Computed values

compound  symmetry  theory  remark  computed bandgap [eV]
Y2LaNa3Te6  C2/m, no. 12  HSE06  -  1.92
SnCdAg2Se2S2  C2, no. 5  HSE06  -  1.02
Nb3Cu2Se6  Cmc21, no. 36  HSE06  -  0.00
La4NTeSe2  Cmcm  HSE06  -  0.00
HfZrTiRh  Imm2  r2SCAN  -  0.00
W2InK3O9  P-3m1, no. 164  HSE06  -  3.63
Sn2InCoTe  P4/mmm, no. 123  r2SCAN+rVV10  -  0.00
CsPH2  Imm2, no. 44  HSE06  -  2.75
IrFr3F6  C2/m, no. 12  HSE06  -  4.01
ThCeO4  P4/mmm, no. 123  HSE06  -  3.25
CrPtO2  R-3m, no. 166  HSE06  -  0.00
Cu2Ti3NbP6O24  R3, no. 146  r2SCAN+U  -  0.51
HgKF3  Pm-3m, no. 221  HSE06  -  2.27
IrLuSr3O6  R-3c, no. 167  HSE06  -  3.76
Zr3IrPd2  Cmmm  r2SCAN  -  0.00
TiNa2SiS5  Cmc21, no. 36  r2SCAN  -  1.37
Mn7Si3O14  P21  HSE06  -  2.27
C6H6F4N2O3  P21, no. 4  r2SCAN+rVV10  -  3.44
InMg2SbO6  R3, no. 146  HSE06  -  4.07
Sc3CoGe3  C2/m  HSE06  -  0.00
AuAgBaSb2  P4/nmm, no. 129  r2SCAN+rVV10  -  0.00
RhLi2Cl6  P21/c, no. 14  r2SCAN  -  0.33
PuPm3Cs3S8  R-3m, no. 166  HSE06  4f levels left out  2.12
PaRb3O4  Cmmm, no. 65  HSE06  -  3.86